Computed values

When ordered AlP₀.₅As₀.₂₅Sb₀.₂₅ (space group No. 38) (ε_biax = -0.75% in the (001) plane) is calculated with r²SCAN, the a-axis lattice constant is 3.997 Å, the b is 8.001 Å, the lattice parameter c is 11.49 Å, the calculated density is 3.314 g/cm^3, the mean distance to the closest neighbouring atom is 2.423 Å and the shortest P nearest-neighbour distance is 2.371 Å. When CuGa3Bi2Se2 (space group P-4m2) is calculated with HSE06 (remark: without LO-TO splitting), the highest Γ-point phonon frequency is 233 1/cm. When WYO₄ (space group No. 65) (under biaxial strain of -3% in the (001) plane, other dimensions fixed) is calculated with PBEsol, the DOS within ~0.2 eV of EF is 0.387 states/eV per atom, the energy difference ΔE with respect to the unstrained lattice is 30.18 meV per atom and the average in-plane stress (σxx + σyy)/2 (tensile > 0) is -13.47 GPa. When LaNaOTe (space group P4/nmm) (on the lattice of LaNaOSe) is calculated with BLYP, the calculated band gap is 2.43 eV. We ran HISS on Mo₄TiNb (space group No. 65) and found that its calculated band gap is 0.00 eV. We ran rev-vdW-DF2 on BiCa₂Sb₂ (space group No. 71) (ε_biax = -2.4% in the (100) plane) and found that its lowest q = 0 optical phonon frequency ν_opt (minus sign if imaginary) is 35.95 1/cm. When Fe2Co (space group Cmmm) is calculated with PBEsol, the DOS within ~0.2 eV of EF is 0.459 states/eV per atom, the spin polarisation near the Fermi level is -13.14 % and the largest atomic spin magnetic moment is 2.694 Bohr magnetons. We ran r²SCAN on Au3TaSSe3 (space group R3m) and found that its mean atomic volume is 27.5 Å^3/atom. We ran r²SCAN on MgZnTe2 (space group P-4m2) (-0.75% biaxial strain in the (001) plane) and found that its εs is 8.8. When Ga₃CuBa (space group No. 107) is calculated with HSE06, the DOS within ~0.2 eV of EF is 0.346 states/eV per atom. When Ba₂GeTe₅ (space group No. 8) is calculated with PBEsol, the enthalpy of formation is -0.87 eV/atom. When SrBa₂Cl₆ (space group No. 189) is calculated with r²SCAN, the average electron effective mass is 0.59 m0. We ran r2SCAN+SOC on ZnCuPtSr (space group No. 160) (remark: doubtful: it includes the strain energy of another functional's geometry) and found that its enthalpy of formation is -0.52 eV/atom. When Ga₂IrRu₃Ca₄Si₂ (space group No. 42) is calculated with r2SCAN+rVV10, the DOS within ~0.4 eV of EF is 0.472 states/eV per atom. When Al₅Ag₃ (space group No. 99) is calculated with PET-OMat-S (machine-learned potential), the elastic constant C44 is 20.68 GPa, the Poisson's ratio (Voigt–Reuss–Hill average) is 0.377, the vL (polycrystal) is 4.468 km s⁻¹, the transverse sound velocity vt of the polycrystalline aggregate is 1.983 km s⁻¹ and the elastic-constant Debye temperature TD is 260.3 K. When ordered Ba₂Sb₀.₅P₀.₅ (space group No. 123) is calculated with MACE-MPA-0 (machine-learned potential), the B0 is 30 GPa.